crystal & system & method & remark & result \\
\hline
InGaZnO$_4$ in a low-density amorphous state at 5.53 g/cm³ & In atom (with a share of the trapped electrons; neighbours O at 2.07, 2.19 and 2.23 Å; nearest metal In at 2.93 Å; 2.23 Å from the defect) at an O vacancy holding one H (charge -1; as H on metal; the missing O was bonded to 3 In and 1 Ga; nearest metals Ga at 2.0 Å, In at 2.2 Å, In at 2.3 Å, In at 2.7 Å and In at 3.0 Å) & LAK on r2SCAN geometries & such values missed their lab check, which had only other elements; a learned potential made the glass; metals trap two of the electrons, and in HSE06 such forms are almost never as stable as charge +1 & indium-115 quadrupolar coupling C_Q -386 MHz; quadrupole asymmetry parameter η 0.36 \\
α-cristobalite SiO$_2$(101) surface with 4.9 single silanol groups per nm² & surface O atom (bonded to H and Si, and to Hf of the adsorbate; level with the adsorbate-free surface's top heavy atom) beside the adsorbed product of the step O-HfBr3* + NH3 → O-HfBr2(NH2)* + HBr (earlier: HfBr4 binds at O-H and loses Br as HBr), coverage 0.61 per nm² & PBEsol ΔSCF on r2SCAN+rVV10 geometries & its lab check passed, but had no case like this; the product may have lower forms & O 1s core-level binding energy (CLBE, from the surface's pre-adsorption vacuum level, aligned to one measured peak) 539.41 eV; E$_B$(O 1s) − E$_B$(substrate O 1s) 1.47 eV \\